Simulation summary

PBEsol run on AlN: AlN with 1 C, 2 Sc and 1 H added, and 2 Al and 1 N removed, in charge state +1, structure b395e9 finished: energy referenced to the starting point = -0.89 eV
r²SCAN+rVV10 run on SnMo6Se8 in R-3, No. 148 finished: calculated band gap = 0.00 eV; vs measured: band gap 0 eV (PbMo6S8 type, a metal, no gap)
PBEsol run on MoSe2: monolayer MoSe2 with 1 F, 2 Mo, 1 O and 2 H added, structure 6dc969 finished: energy referenced to the starting point = -0.70 eV
r²SCAN+rVV10 run on LaNiSi in P4/nmm, No. 129, (0 0 1) facet, nonmagnetic calculation finished: vacuum work function = 2.41 eV